| formula | symmetry | case | functional | V/N [Å^3/atom] |
|---|---|---|---|---|
| Cs₂Al₂Sb₂S | C2/m, monoclinic | - | DFT (LDA) | 32 |
| Sr2Pt3Sn | R-3m | - | DFT-HSE06 | 21 |
| B₃N₂P | Imm2, orthorhombic | (100) biaxial strain, ε = +2.4% | BLYP | 8 |
| V₅Mo₂ | R3̄m, rhombohedral | - | DFT-HSE06 | 14 |
| ordered Mg₀.₄Zn₀.₆Se₀.₆Te₀.₂S₀.₂ | Cm, monoclinic | - | DFT-HSE06 | 25 |
| Ta₃In | Pm3̄n, cubic | - | DFT (LDA) | 18 |
| ordered InTe₀.₂₅Se₀.₅S₀.₂₅ | Pm, monoclinic | - | MACE-MPA-0+D3(BJ) (machine-learned potential) | 31 |
| Zr₃Cd | Pm3̄m, cubic | - | HISS | 22 |
| MgPb₄SSe₄ | R3m, rhombohedral | - | vdW-DF2 | 38 |
| ordered Cs₀.₅Rb₀.₅AlS₂ | C2, monoclinic | - | DFT-r2SCAN | 30 |
| NbVB8 | C2/m | - | DFT-r2SCAN | 9 |
| In3GaAlN5 | R3m | -1.5% biaxial strain in the (10-10) plane | DFT-HSE06 | 13 |
| ordered In₀.₈Al₀.₂As₀.₂Sb₀.₈ | R3m, rhombohedral | - | DFT-PBEsol | 32 |
| MgSnTe₂ | R3̄m, rhombohedral | at 1 GPa | DFT-HSE06 | 29 |
| Ag2TeI4 | I4/m | +0.8% biaxial strain in the (100) plane | MACE-MPA-0 (machine-learned potential) | 41 |
| WNb₂S₂Se₄ | P3m1, trigonal | - | rVV10 | 21 |